Simulation summary

intermetallic CoIrPt4Al8 (space group C2/m, No. 12) / HISS / theoretical band gap 0.00 eV
rubidium potassium iron oxide (Rb4K2Fe2O5) (space group Cm, No. 8), Al replacing Fe (site 1 of 2), 1-in-4 replacement / DSH (remark: doubtful) / theoretical widest gap near the Fermi level 1.566 eV
intermetallic Y2Pt4InAl (space group P-3m1, No. 164) / OFR2 (remark: doubtful: it includes the strain energy of another functional's geometry) / formation energy -1.09 eV/atom
intermetallic Ag2Zn3Ga2(100) surface (space group C2/m, No. 12), 13.0-Å-thick slab / DFT-PBEsol / surface energy 1.01 J/m2